Calculations on SiC (P63/mmc) with non-SCC DFTB (tight binding) yield a relative energy vs. the P3m1 polymorph of 1118 meV atom⁻¹.